First-principles data

[PBEsol] tetragonal Os₂Al₃ (I4/mmm), Osᵢ defect (remark: the same calculation in r2SCAN missed its lab check on diffusion in compounds; its lowest form is Os on Al's site plus Al interstitial; a lower path may exist; uses lower magnetic states in which it wasn't relaxed): migration barrier along the c axis relative to the lowest metastable state on the path = 0.55 eV, transition-state energy for migration along the c axis, referenced to the unreconstructed defect = 0.69 eV
[RPBE] isolated La adatom on C15-type Al₂La(100) with La termination, ideal cut, lowest-energy termination (remark: the same calculation in r2SCAN missed its lab check on pure metals' adatoms; its lowest form is La on Al's site plus Al adatom; uses lower magnetic states in which it wasn't relaxed; this ideal face wouldn't be stable in equilibrium): migration barrier counted from the lowest metastable state on its path (along the faster of two perpendicular surface axes) = 0.14 eV